When AuNi4Sn3 [P4/mmm] is calculated with OFR2 (remark: doubtful: it includes the strain energy of another functional's geometry), the formation energy is -0.03 eV atom⁻¹. We ran r2SCAN on ordered PbS0.5Se0.25Te0.25 [Cm] and found that its formation energy is -0.62 eV atom⁻¹. When ordered Sr0.5Ca0.5ScAsO [Pm] is calculated with MACE-MPA-0 (machine-learned potential), the formation energy is -2.15 eV atom⁻¹. When scheelite-type AsBiO4 is calculated with r2SCAN+rVV10, the formation energy is -1.50 eV atom⁻¹. In experiments on AsBiO4 (phase not stated), the formation enthalpy is -795.21 kJ/mol, or -1.3736 eV/atom (298.15 K). When O3PtSr [Cmcm] is calculated with r2SCAN+D3(BJ), the formation energy is -1.77 eV atom⁻¹. When Ga7AlN8 [R3m] is calculated with PET-OMAD-S (machine-learned potential), the formation energy is -0.71 eV atom⁻¹. We ran optB88-vdW on ordered CdS0.5Se0.25Te0.25 [I-4] and found that its formation energy is -0.61 eV atom⁻¹. We ran HSE06 on Au3Sn [Pmmn] and found that its formation energy is -0.05 eV atom⁻¹. When LiSn3Ti6Zn2 [C2/m] is calculated with rev-vdW-DF2 (remark: doubtful: it includes the strain energy of another functional's geometry), the formation energy is -0.26 eV atom⁻¹. When F6MoSb [R-3] is calculated with r2SCAN, the formation energy is -2.44 eV atom⁻¹. When KBaBiI6 [P312] is calculated with WC, the formation energy is -1.38 eV atom⁻¹. When In2OY6 [Fm-3m] is calculated with PBEsol, the formation energy is -0.97 eV atom⁻¹. We ran PBEsol on B2CuFeSr [I-4m2] and found that its formation energy is -0.04 eV atom⁻¹. When Hf2HgI2Br2 [C2/m] is calculated with PET-OMAD-S (machine-learned potential), the formation energy is -0.91 eV atom⁻¹. We ran LDA on LaSr4 [R-3m] and found that its formation energy is 0.12 eV atom⁻¹. When AsNiS4 [C2/m] is calculated with rev-vdW-DF2 (remark: doubtful: it includes the strain energy of another functional's geometry), the formation energy is -0.22 eV atom⁻¹. When NO2SbSr [Ima2] is calculated with LDA (remark: doubtful: it includes the strain energy of another functional's geometry), the formation energy is -1.68 eV atom⁻¹. We ran r2SCAN+D3(BJ) on GaO4Rb2Sc [P2/m] and found that its formation energy is -2.39 eV atom⁻¹. When IrNaS2 [R-3m] is calculated with r2SCAN+D3(BJ)-ATM, the formation energy is -0.93 eV atom⁻¹. We ran r2SCAN on AsBaRh2 [R-3m] and found that its formation energy is -0.65 eV atom⁻¹. When AsPZn [I212121] is calculated with PBEsol, the formation energy is -0.10 eV atom⁻¹. When Cd5HgS2Te4 [P3m1] is calculated with PBEsol, the formation energy is -0.39 eV atom⁻¹. We ran r2SCAN on Mg3ZnO4 [P-43m] and found that its formation energy is -2.59 eV atom⁻¹. We ran PBEsol on Ag2I4Mg [P-42m] and found that its formation energy is -0.71 eV atom⁻¹. We ran r2SCAN on CaCo3GeSn [P-6m2] and found that its formation energy is -0.02 eV atom⁻¹. We ran r2SCAN on Be5MgS2Te4 [P3m1] and found that its formation energy is -0.65 eV atom⁻¹. When HfNiZn2 [F-43m] is calculated with r2SCAN, the formation energy is -0.29 eV atom⁻¹. We ran TM on CHf2In [R-3m] and found that its formation energy is -0.80 eV atom⁻¹. When CuLaOTe [P4/nmm] is calculated with PBEsol, the formation energy is -1.94 eV atom⁻¹. When As4O2S3Se [P1] is calculated with HSE06+D3(BJ), the formation energy is -0.48 eV atom⁻¹. We ran LDA on AlC2Zr [P4/mmm] and found that its formation energy is -0.02 eV atom⁻¹. We ran HSE06 on Al4As3GaN2 [R3m] (remark: doubtful: it includes the strain energy of another functional's geometry) and found that its formation energy is -0.40 eV atom⁻¹.